Computed values

When Ag6SeS2 in C2/m is calculated with DFT-r2SCAN, the r2SCAN gap without the coupling is 0.18 eV.
When Sc2Ni3In5 in Cmc21 is calculated with DFT-r2SCAN, the formation energy is -0.36 eV/atom.
When RhIr3ZnB3 in Pmmm is calculated with DFT-r2SCAN, the unscreened plasma energy of free electrons is 5.15 eV, the least unscreened plasma energy over polarisations is 3.68 eV, the sunlight absorbed by an opaque piece is 46 %, the daylight through a 10 nm film is 30 %, the width of hyperbolic range is 0.00 eV and the mean interband ε2 from 800 to 2500 nm is 24.
When La2RhAu3Al4 in P-4m2 is calculated with DFT-r2SCAN (remark: metallic, and in good metals electrons carry most of the heat), the bulk over shear modulus is 2.99, the longitudinal sound speed is 4.17 km/s, the transverse sound speed is 2.01 km/s, the mean sound speed is 2.26 km/s, the Debye temperature is 246 K and the minimum lattice thermal conductivity is 0.61 W/(m K).